Simulation summary

Formula, System, Functional, Remark, Result
low-density amorphous InGaZnO4 (5.53 g/cm³), "Zn atom (neighbours O at 1.94, 1.94 and 2.09 Å; H at 1.62 Å; nearest metal Zn at 2.85 Å; 1.62 Å from the defect) at interstitial H (charge -1; as H on metal; nearest metals Zn at 1.6 Å, Zn at 1.7 Å, In at 3.2 Å, In at 3.4 Å and Zn at 3.4 Å)", DFT-r2SCAN, such values missed their lab check; a learned potential made the glass; usually not the lowest form at this charge, QCC C_Q for Zn-67 38.1 MHz; quadrupolar asymmetry 0.29
amorphous In-Ga-Zn oxide (In:Ga:Zn = 1:1:2), "Zn atom (bonded to 3 O and 1 H; to 4 O without the defect; 1.72 Å from the defect) at an O vacancy holding one H (charge +1; as H on metal; the missing O was bonded to 1 In, 1 Ga and 2 Zn; nearest metals Zn at 1.9 Å, Zn at 1.9 Å, In at 2.3 Å, Ga at 2.9 Å and Ga at 3.6 Å)", LAK on r2SCAN geometries, such values missed their lab check; a learned potential made the glass, QCC C_Q for Zn-67 -9.3 MHz
amorphous InGaZnO_x (In/Ga/Zn molar ratio 1/1/4), "Zn atom (bonded to 4 O; 3.53 Å from the defect) at interstitial H (charge +1; as a hydroxyl; nearest metals Zn at 2.5 Å, Zn at 2.5 Å, In at 2.6 Å, Zn at 2.7 Å and In at 2.7 Å)", DFT-r2SCAN, such values missed their lab check; a learned potential made the glass; includes a lasting rearrangement of the glass, QCC C_Q for Zn-67 19.2 MHz; quadrupolar asymmetry 0.66
amorphous InGaZnO_x (In/Ga/Zn molar ratio 2/1/2), "Zn atom (bonded to 4 O; 3.37 Å from the defect) at interstitial H (charge +1; as a hydroxyl; nearest metals Zn at 2.5 Å, Zn at 2.5 Å, Zn at 2.5 Å, In at 2.6 Å and In at 2.7 Å)", HSE06 on r2SCAN geometries, "such values missed their lab check; a learned potential made the glass; the structure isn't a minimum in HSE06; the sign means little, as η is near 1", QCC C_Q for Zn-67 -18.1 MHz
amorphous InGaZnO_x (In/Ga/Zn molar ratio 1/3/6), "Zn atom (bonded to 4 O; 3.81 Å from the defect) at an O vacancy (charge 0; the missing O was bonded to 1 Ga and 2 Zn; nearest metals Ga at 1.5 Å, Zn at 1.6 Å, Zn at 2.6 Å, Ga at 2.9 Å and Zn at 3.7 Å)", LAK on r2SCAN geometries, such values missed their lab check; a learned potential made the glass; includes a lasting rearrangement of the glass, QCC C_Q for Zn-67 17.2 MHz
amorphous In-Zn-O with In:Zn = 1:3, "Zn atom (bonded to 4 O; 2.60 Å from the defect) at interstitial H (charge -1; as a hydroxyl; nearest metals Zn at 2.6 Å, In at 2.7 Å, In at 2.8 Å, Zn at 2.9 Å and Zn at 2.9 Å)", HSE06 on r2SCAN geometries, "such values missed their lab check; a learned potential made the glass; it may ionize in a larger cell; metals trap two of the electrons, and in HSE06 such forms are almost never as stable as charge +1", QCC C_Q for Zn-67 10.4 MHz
amorphous InGaZnO_x (In/Ga/Zn molar ratio 4/2/3), "Zn atom (bonded to 4 O; 3.49 Å from the defect) at interstitial H (charge +1; as a hydroxyl; nearest metals Ga at 2.4 Å, In at 2.7 Å, Ga at 2.8 Å, In at 2.8 Å and In at 2.8 Å)", DFT-r2SCAN, such values missed their lab check; a learned potential made the glass, QCC C_Q for Zn-67 24.0 MHz; quadrupolar asymmetry 0.57
amorphous In-Zn-O with In:Zn = 1:5, "Zn atom (bonded to 4 O at 1.92 to 2.12 Å) (the higher in coupling of 2 such), defect-free, quenched sample 1", LAK on r2SCAN geometries, such values missed their lab check; a learned potential made the glass, QCC C_Q for Zn-67 23.6 MHz
amorphous InGaZnO_x (In/Ga/Zn molar ratio 5/1/3), "Zn atom (bonded to 4 O; 3.91 Å from the defect) at interstitial H (charge -1; as H on metal; nearest metals In at 1.8 Å, In at 2.3 Å, In at 2.4 Å, Zn at 2.7 Å and In at 3.4 Å)", LAK on r2SCAN geometries, such values missed their lab check; a learned potential made the glass; usually not the lowest form at this charge; includes a lasting rearrangement of the glass, QCC C_Q for Zn-67 24.4 MHz
amorphous In-Zn-O with In:Zn = 2:1, "Zn atom (bonded to 4 O; 3.63 Å from the defect) at interstitial H (charge -1; as H on metal; nearest metals In at 1.8 Å, In at 1.9 Å, Zn at 2.9 Å, In at 3.0 Å and Zn at 3.4 Å)", DFT-r2SCAN, "such values missed their lab check; a learned potential made the glass; usually not the lowest form at this charge; the sign means little, as η is near 1", QCC C_Q for Zn-67 24.1 MHz; quadrupolar asymmetry 0.92
amorphous InGaZnO_x (In/Ga/Zn molar ratio 2/1/3), "Zn atom (bonded to 4 O at 1.92 to 2.13 Å) (the higher in coupling of 2 such), defect-free, quenched sample 2", r2SCAN with semicore states, such values missed their lab check; a learned potential made the glass, QCC C_Q for Zn-67 22.2 MHz
amorphous InGaZnO_x (In/Ga/Zn molar ratio 1/3/2), "Zn atom (bonded to 4 O; 2.88 Å from the defect) at interstitial H (charge -1; as H on metal; nearest metals Ga at 1.6 Å, Ga at 2.5 Å, Zn at 2.8 Å, Zn at 2.9 Å and Zn at 3.4 Å)", HSE06 on r2SCAN geometries, such values missed their lab check; a learned potential made the glass; usually not the lowest form at this charge; includes a lasting rearrangement of the glass, QCC C_Q for Zn-67 27.8 MHz